We ran LAK on r2SCAN geometries on an O atom (bonded to 1 In and 2 Ga; 3.11 Å from the defect) (the lower in coupling of 2 such) at an O vacancy (charge 0; the missing O was bonded to 2 In and 1 Ga; nearest metals In at 2.4 Å, In at 2.5 Å, Ga at 3.1 Å, Ga at 3.4 Å and In at 3.5 Å) in low-density a-InGaZnO$_{4}$ model with ρ = 5.24 g·cm⁻³ (remark: such values missed their lab check; a learned potential made the glass) and found that its nuclear quadrupole coupling constant C_Q of ¹⁷O is 4.52 MHz.